DFT (r2SCAN) gives ordered Na₀.₅Li₀.₅CaSb₀.₂₅As₀.₂₅P₀.₅ in Pm a V/N of 26.4 Å3/atom.